## monoclinic HfO2 (space group P21/c), W on Hf's site next to a vacancy of Hf, net spin 1 μB at charge -1 and 0 μB at charge -2
HISS + one-dimensional multiphonon theory with HSE06 coupling results
remark: one charge is never the lowest (negative U); the host also self-traps holes; from an extrapolated curve; near or past the s-wave limit, so it only shows fast capture; such values missed their lab check badly, and real capture can be far faster
direct multiphonon capture cross-section at 300 K (hole capture at charge -2): 2.5e-13 cm²

## anatase TiO2, manganese at the titanium position, total spin moment of 3 μB in the 0 charge state and 4 μB in the -1 charge state
HISS + one-dimensional multiphonon theory with HSE06 coupling results
remark: the host also self-traps holes; other routes probably dominate; such values missed their lab check badly, and real capture can be far faster
direct multiphonon capture cross-section at 300 K (hole capture at charge -1): 1.1e-19 cm²

## zincblende GaAs, missing arsenic atom neighboring carbon at the arsenic position, total spin moment of 0 μB in the +2 charge state and 1 μB in the +1 charge state
HISS + one-dimensional multiphonon theory with HSE06 coupling results
remark: one charge is never the lowest (negative U); from an extrapolated curve; such values missed their lab check badly, and real capture can be far faster
direct multiphonon capture cross-section at 300 K (hole capture at charge +1): 2.9e-16 cm²

## HfZrO4 (space group Pc), Ta on Hf's site next to interstitial H, net spin 1 μB at charge +1 and 0 μB at charge 0, in a metastable form at charge +1
HSE06 + one-dimensional multiphonon theory results
remark: one charge is never the lowest (negative U); a lower electronic state was found; one vibration describes it poorly; other routes probably dominate; such values missed their lab check badly, and real capture can be far faster
direct multiphonon capture cross-section at 300 K (electron capture at charge +1): 5.2e-15 cm²
direct multiphonon capture cross-section at 150 K (electron capture at charge +1): 2.5e-15 cm²
direct multiphonon capture coefficient at 300 K (electron capture at charge +1): 4.5e-08 cm³/s
activation energy of the capture cross-section near 300 K (electron capture at charge +1): 0.04 eV

## wurtzite GaN, missing gallium atom neighboring silicon at the gallium position, total spin moment of 1 μB in the -1 charge state and 0 μB in the -2 charge state
r2SCAN + one-dimensional multiphonon theory with HSE06 coupling results
remark: such values missed their lab check badly, and real capture can be far faster
direct multiphonon capture cross-section at 300 K (electron capture at charge -1): 9.1e-20 cm²

## InGaZnO4 (space group P2/m), tin at the indium position neighboring nitrogen at the oxygen position, ordered cation sublattice, In site [6 O, avg. 2.19 Å] and O site [1 Ga + 3 In, avg. 2.15 Å], net moment 1 μB (charge +1) and 0 μB (charge 0)
DD-r2SCAN + one-dimensional multiphonon theory with HSE06 coupling results
remark: the pair isn't bound at some charges; such values missed their lab check badly, and real capture can be far faster
direct multiphonon capture cross-section at 300 K (hole capture at charge 0): 5.6e-16 cm²

## alpha-Al2O3 (space group R-3c), F on O's site next to a vacancy of O, net spin 0 μB at charge +3 and 1 μB at charge +2, in a metastable form at charge +2
HSE06 + one-dimensional multiphonon theory results
remark: the pair isn't bound at some charges; from an extrapolated curve; other routes probably dominate; such values missed their lab check badly, and real capture can be far faster
direct multiphonon capture cross-section at 300 K (electron capture at charge +3): 1.3e-21 cm²
direct multiphonon capture cross-section at 150 K (electron capture at charge +3): 5e-22 cm²
direct multiphonon capture cross-section at 450 K (electron capture at charge +3): 8.4e-21 cm²
direct multiphonon capture coefficient at 300 K (electron capture at charge +3): 2.5e-14 cm³/s
activation energy of the capture cross-section near 300 K (electron capture at charge +3): 0.09 eV

## monoclinic ZrO2, carbon interstitial, total spin moment of 0 μB in the +2 charge state and 1 μB in the +1 charge state
r2SCAN + one-dimensional multiphonon theory with HSE06 coupling results
remark: one charge is never the lowest (negative U); from an extrapolated curve; other routes probably dominate; depends on where the coupling is taken; such values missed their lab check badly, and real capture can be far faster
direct multiphonon capture cross-section at 300 K (electron capture at charge +2): 2.8e-15 cm²

## w-AlN, oxygen interstitial, net magnetization 1 μB (q = -1), 0 μB (q = -2), metastable geometry for q = -1
HISS + one-dimensional multiphonon theory with HSE06 coupling results
remark: one charge is never the lowest (negative U); from an extrapolated curve; other routes probably dominate; such values missed their lab check badly, and real capture can be far faster
direct multiphonon capture cross-section at 300 K (hole capture at charge -2): 1.4e-22 cm²

## 4H-SiC (space group P63mc), hydrogen interstitial neighboring vanadium at the silicon position, at the h site of Si, total magnetic moment 2 μ_B for q = 0 and 1 μ_B for q = -1, metastable configuration for q = 0
r2SCAN + one-dimensional multiphonon theory with HSE06 coupling results
remark: a lower electronic state was found; one vibration describes it poorly; such values missed their lab check badly, and real capture can be far faster
direct multiphonon capture cross-section at 300 K (electron capture at charge 0): 4.2e-16 cm²

## zincblende CdTe, gold at the cadmium position, total spin moment of 1 μB in the 0 charge state and 0 μB in the -1 charge state
r2SCAN + one-dimensional multiphonon theory with HSE06 coupling results
remark: from an extrapolated curve; such values missed their lab check badly, and real capture can be far faster
direct multiphonon capture cross-section at 300 K (hole capture at charge -1): 2.1e-14 cm²

## α-quartz SiO2 (space group P3221), interstitial B, net spin 0 μB at charge +1 and 1 μB at charge 0, in a metastable form at charge +1
r2SCAN + one-dimensional multiphonon theory with HSE06 coupling results
remark: one charge is never the lowest (negative U); from an extrapolated curve; other routes probably dominate; such values missed their lab check badly, and real capture can be far faster
direct multiphonon capture cross-section at 300 K (electron capture at charge +1): 1.8e-15 cm²

## wurtzite ZnO (space group P63mc), Mg on Zn's site next to a vacancy of O, net spin 1 μB at charge +1 and 0 μB at charge 0
HISS + one-dimensional multiphonon theory with HSE06 coupling results
remark: one charge is never the lowest (negative U); the pair isn't bound at some charges; other routes probably dominate; such values missed their lab check badly, and real capture can be far faster
direct multiphonon capture cross-section at 300 K (hole capture at charge 0): 1.7e-20 cm²

## cubic GaSb, chromium at the gallium position, total spin moment of 3 μB in the 0 charge state and 4 μB in the -1 charge state
r2SCAN + one-dimensional multiphonon theory with HSE06 coupling results
remark: may be a broken-symmetry spin state; from an extrapolated curve; such values missed their lab check badly, and real capture can be far faster
direct multiphonon capture cross-section at 300 K (hole capture at charge -1): 4.3e-16 cm²

## zincblende ZnSe, silver at the zinc position, total spin moment of 1 μB in the 0 charge state and 0 μB in the -1 charge state
HISS + one-dimensional multiphonon theory with HSE06 coupling results
remark: from an extrapolated curve; such values missed their lab check badly, and real capture can be far faster
direct multiphonon capture cross-section at 300 K (hole capture at charge -1): 1.5e-14 cm²

## ZrSiO4 (space group I41/amd), missing oxygen atom, total spin moment of 1 μB in the +1 charge state and 0 μB in the 0 charge state
DD-r2SCAN + one-dimensional multiphonon theory with HSE06 coupling results
remark: one charge is never the lowest (negative U); other routes probably dominate; such values missed their lab check badly, and real capture can be far faster
direct multiphonon capture cross-section at 300 K (electron capture at charge +1): 7.9e-24 cm²

## diamond cubic Si (space group Fd-3m), carbon interstitial neighboring substitutional nitrogen, total spin moment of 1 μB in the 0 charge state and 0 μB in the -1 charge state
DD-r2SCAN + one-dimensional multiphonon theory with HSE06 coupling results
remark: such values missed their lab check badly, and real capture can be far faster
direct multiphonon capture cross-section at 300 K (electron capture at charge 0): 3.6e-14 cm²

## c-In2O3, silver at the indium position, In site surrounded by 6 O atoms averaging 2.18 Å away, m_tot(q = +1) = 1 μB, m_tot(q = 0) = 0 μB, q = 0 not in its ground-state configuration
HISS + one-dimensional multiphonon theory with HSE06 coupling results
remark: the host also self-traps holes; such values missed their lab check badly, and real capture can be far faster
direct multiphonon capture cross-section at 300 K (hole capture at charge 0): 1.9e-15 cm²